DFT results

| Crystal | Symmetry | Case | Functional | Remark | Net magnetic moment [μB per atom] |
|---|---|---|---|---|---|
| MnAl2Ge | Cmcm | (001) surface, 3.9 Å film | HSE12 | - | 0.83 |
| CoFe3Mn3 | R3m, no. 160 | - | vdW-DF | not the ground state; doubtful | 0.38 |
| UO2Br | - | sheet | PBEsol+U+D4 | - | 0.25 |
| NiCu | - | (001) film, about 12 Å thick, with Ru for the outermost Cu | mBEEF | - | 0.62 |
| TaMnRuGa | F-43m | (110) surface, 6.4 Å film | DFT (LDA) | - | 0.48 |
| CuNi5 | P4/mmm, no. 123 | - | PBEsol+SOC | - | 0.46 |
| ErNa3Cl6 | P21/c, no. 14 | (010) surface plane, film thickness 3.6 Å | DFT-PBEsol | - | 0.30 |
| CdI2-type CoBr2 | - | nanosheet, 4 ML | DFT (LDA) | - | 1.00 |
| VSi2O6 | C2/c, no. 15 | (001) surface plane, film thickness 5.0 Å | r2SCAN+rVV10 | - | 0.11 |
| CrVCl4I2 | C2/m, no. 12 | - | r2SCAN+rVV10 | not the ground state | 0.62 |
| CoRh | P2/m, no. 10 | (001) surface plane, film thickness 18.9 Å | DFT-PBEsol | - | 1.04 |
| PdCo3 | P63/mmc, no. 194 | (10-10) surface plane, film thickness 8.9 Å | WC | - | 1.49 |
| Cr2Mg2O7 | C2/m, no. 12 | - | LDA+U+SOC | - | 0.18 |
| Cr2AgS4 | C2/m | (001) surface, 15.8 Å film | DFT (r2SCAN) | - | 0.71 |
| PbMn2Sc2Si | Imma, no. 74 | - | r2SCAN+rVV10 | - | 1.24 |
| HgGd | Pm-3m, no. 221 | (110) surface plane, film thickness 10.4 Å | hybrid DFT (HSE06) | - | 3.93 |
| Al7Co2Fe2 | C2/m, no. 12 | (010) surface plane, film thickness 3.7 Å | MS1 | - | 0.69 |
| RuCs4O4 | C2/m, no. 12 | (010) surface plane, film thickness 13.2 Å | hybrid DFT (HSE06) | - | 0.22 |
| Fe2NiTe2 | Ibam | sheet, 2 layers | rVV10 | - | 1.00 |
| Mo2VSnS8 | Imm2 | - | rVV10 | - | 0.09 |
| Sn4CoFe | I422, no. 97 | (100) surface plane, film thickness 9.5 Å | hybrid DFT (HSE06) | doubtful: the cells may be in different spin or electronic states, so their differences needn't come from the stated change | 0.72 |
| TiNiSi-type NiMnGe | - | (010) surface plane, film thickness 5.4 Å | DFT (r2SCAN) | - | 1.40 |
| LaCoPoO6 | P312 | (11-20) surface, 10.4 Å film | DFT-PBEsol | - | 0.11 |
| Rh4CoCr2V | I4/mmm, no. 139 | - | DFT (r2SCAN) | doubtful | 0.62 |